Computed values

DFT-r2SCAN gives a dilute Mn solute in La2Ni2In (Pbam) (remark: it replaces In; with a chemical potential of -1.18 eV for the replaced atom) a solution energy relative to the elemental solute of 0.27 eV.
DFT-r2SCAN gives In at infinite dilution in orthorhombic SnAg3 (remark: it replaces Sn; with a chemical potential of 0.0 eV for the replaced atom) a solution energy relative to the elemental solute of -0.28 eV.
DFT-r2SCAN predicts that dilute Si-site B (B_{Si}) in Y5Si4 (Pnma, #62) (remark: with a chemical potential of -1.37 eV for the replaced atom) has a solution energy relative to the elemental solute of 0.15 eV.
DFT-r2SCAN gives Ba at infinite dilution in Cr2GaC (chromium gallium carbide) (P63/mmc, #194) (remark: it replaces Cr; with a chemical potential of -0.17 eV for the replaced atom) a solution energy relative to the elemental solute of 3.30 eV.